{"compound": "clean adatom/rest-atom reconstructed Si(111)-(2×2) after uptake of 2.0 HF/nm²", "system": "1.53 nm² cell", "method": "r2SCAN+rVV10", "remark": "a rebuilt layer, which a real surface needn't reach", "mean QTAIM (Bader) atomic charge of added F bonded to 1 Si [e]": -0.88, "d(F-Si), mean for added F bonded to 1 Si [Å]": 1.599}
{"compound": "amorphous ternary oxide containing indium and zinc in a mole ratio of 1 to 2", "system": "O atom (bonded to 1 In and 3 Zn; 3.37 Å from the defect) at an O vacancy (charge 0; the missing O was bonded to 1 In and 3 Zn; nearest metals Zn at 1.7 Å, In at 2.4 Å, Zn at 2.4 Å, Zn at 2.7 Å and Zn at 3.0 Å)", "method": "DFT (r2SCAN)", "remark": "not checked against measurements; a learned potential made the glass; with the core hole its sign may differ", "O 1s binding energy shift in the initial-state approximation, relative to the O mean in the pristine film [eV]": 0.28, "initial-state oxygen 1s core-electron binding energy minus that of the same atom without the defect [eV]": 0.23}
{"compound": "single oxygen vacancy with an added NH unit near the amorphous HfO2/amorphous SiO2 heterointerface", "system": "0.3 Å into the amorphous HfO2 from interface 1", "method": "DFT (r2SCAN)", "remark": "one site in one model; not checked against measurements", "E_b (positive if bound) relative to an isolated NH radical at fixed charge +1 [eV]": 4.90, "E_b (positive if bound) relative to an isolated NH radical at fixed charge 0 [eV]": 6.26}
{"compound": "HfN", "space_group": "Fm-3m", "system": "free-standing 0.61 nm diameter [111] nanowire, 20 atoms per repeat, as Hf10N10", "method": "DFT (r2SCAN)", "remark": "not checked against measurements; partly reconstructed from the ideal cut; magnetic here, unlike the bulk, perhaps spuriously", "excess energy with respect to bulk at 0 K [eV atom⁻¹]": 1.280, "excess energy per unit nominal surface area at 0 K [J m-2]": 2.74}